{"formula": "the reaction cyclo[CCHCHCHCHCH]* + O* → cyclo[CCHCHCCHCH]* + OH* on W(110)", "xc": "harmonic transition-state theory on rev-vdW-DF2", "remark": "this method missed its lab check on barriers", "log10 of the forward rate constant in s⁻¹ (200 °C, per site at unit coverages)": -2.7, "log10 of the forward rate constant in s⁻¹ (300 °C, per site at unit coverages)": 0.0, "log10 of the forward rate constant in s⁻¹ (400 °C, per site at unit coverages)": 1.9, "log10 of the backward rate constant in s⁻¹ (300 °C, per site at unit coverages)": 10.1}
{"formula": "CHOH(a) → HCO(a) + H(a) on the Mo(110) facet", "xc": "harmonic transition-state theory on r²SCAN+rVV10//rev-vdW-DF2", "remark": "the same calculation in rev-vdW-DF2 missed its lab check on barriers", "log10 of the forward rate constant in s⁻¹ (200 °C)": 8.0, "log10 of the forward rate constant in s⁻¹ (300 °C)": 9.0, "log10 of the forward rate constant in s⁻¹ (400 °C)": 9.7, "log10 of the backward rate constant in s⁻¹ (300 °C, per site at unit coverages)": -5.7}
{"formula": "the reaction CoH(PF3)2* → CoH(PF3)* + PF3* on Co(0001)", "xc": "harmonic transition-state theory on RPBE//rev-vdW-DF2", "remark": "an earlier saddle may be higher; the saddle is mainly another motion than the bond's breaking", "log10 of the forward rate constant in s⁻¹ (200 °C)": 7.2, "log10 of the forward rate constant in s⁻¹ (300 °C)": 8.2, "log10 of the forward rate constant in s⁻¹ (400 °C)": 9.0}
{"formula": "CCHCHCO* dissociation into CHCHC* and CO* on Ir(211)", "xc": "harmonic transition-state theory on rev-vdW-DF2", "remark": "this method missed its lab check on barriers", "log10 of the forward rate constant in s⁻¹ (200 °C)": 10.9, "log10 of the forward rate constant in s⁻¹ (300 °C)": 11.4, "log10 of the forward rate constant in s⁻¹ (400 °C)": 11.7, "log10 of the backward rate constant in s⁻¹ (300 °C, per site at unit coverages)": -1.2}
{"formula": "Ta(NH2)(HI)I2* dissociation into Ta(NH2)I2* + HI* on the nitrogen-terminated (10-11) surface of ε-TaN", "xc": "harmonic transition-state theory on optB88-vdW//rev-vdW-DF2", "remark": "the same calculation in rev-vdW-DF2 missed its lab check on barriers; the saddle is mainly another motion than the bond's breaking; further bonds break past the saddle", "log10 of the forward rate constant in s⁻¹ (200 °C)": 12.2, "log10 of the forward rate constant in s⁻¹ (300 °C)": 12.3, "log10 of the forward rate constant in s⁻¹ (400 °C)": 12.4, "log10 of the backward rate constant in s⁻¹ (300 °C, per site at unit coverages)": 6.5}
{"formula": "the reaction Ru(acac)(CO)2* → Ru(acac)(CO)* + CO* on Al-terminated RuAl(100)", "case": "acac: acetylacetonate", "xc": "harmonic transition-state theory on RPBE//rev-vdW-DF2", "log10 of the forward rate constant in s⁻¹ (200 °C)": -3.1, "log10 of the forward rate constant in s⁻¹ (300 °C)": -0.2, "log10 of the forward rate constant in s⁻¹ (400 °C)": 1.8, "log10 of the backward rate constant in s⁻¹ (300 °C, per site at unit coverages)": 7.7}
{"formula": "bond cleavage in adsorbed SiCl2I yielding SiCl2* + I* on the Mo/Si termination of tetragonal MoSi2(110)", "xc": "harmonic transition-state theory on r²SCAN+rVV10//rev-vdW-DF2", "remark": "the same calculation in rev-vdW-DF2 missed its lab check on barriers", "log10 of the forward rate constant in s⁻¹ (200 °C)": 12.6, "log10 of the forward rate constant in s⁻¹ (300 °C)": 12.6, "log10 of the forward rate constant in s⁻¹ (400 °C)": 12.6, "log10 of the backward rate constant in s⁻¹ (300 °C, per site at unit coverages)": 12.5}
{"formula": "reaction between surface-bound IrCl(CO)3 and SiI3 yielding Ir(CO)3 and SiClI3 adsorbates on the Si-terminated (011) face of IrSi (axes chosen so that b < a < c)", "xc": "harmonic transition-state theory on RPBE//rev-vdW-DF2", "remark": "further bonds break past the saddle", "log10 of the forward rate constant in s⁻¹ (200 °C, per site at unit coverages)": -3.4, "log10 of the forward rate constant in s⁻¹ (300 °C, per site at unit coverages)": -0.6, "log10 of the forward rate constant in s⁻¹ (400 °C, per site at unit coverages)": 1.3, "log10 of the backward rate constant in s⁻¹ (300 °C, per site at unit coverages)": 8.2}